Calculated properties

## low-density amorphous structure of InGaZnO4 at 4.75 grams per cubic centimetre, In atom (bonded to 5 O; 3.78 Å from the defect) at an O vacancy holding one H (charge +1; as H on metal; the missing O was bonded to 2 In and 1 Ga; nearest metals Ga at 1.8 Å, In at 2.3 Å, In at 2.4 Å, Ga at 3.3 Å and Zn at 3.4 Å)
HSE06 on r2SCAN geometries results
remark: such values missed their lab check, which had only other elements; a learned potential made the glass
C_Q(¹¹⁵In): 309 MHz